First-principles data

Formula	Space group	Functional	Remark	Phonon-limited basal-plane resistivity at 300 K [μΩ·cm]	e-ph resistivity at 300 K (I ∥ c) [μΩ·cm]	Dimensionless electron–phonon coupling λ_el-ph	Conduction-electron mean free path at 300 K [nm]
AlGa	R-3m	r2SCAN	-	5.479	4.759	0.820	10.27
Hf2S	#194	PBEsol	-	43.97	38.29	0.311	5.560
Ge5C	#119	PBEsol	doubtful	51.10	60.75	0.178	14.77
CdTi4SnC2	#187	r2SCAN	-	12.04	89.38	0.178	11.79
ZrNi2Al	#194	r2SCAN	-	21.41	29.05	0.440	4.964
Ti6CO2	#162	PBEsol	doubtful	115.1	101.1	0.806	1.498
LuAgSn	#186	r2SCAN	-	20.23	59.40	0.102	25.52
In2AlP2As	#164	r2SCAN	-	50.40	57.66	1.018	3.062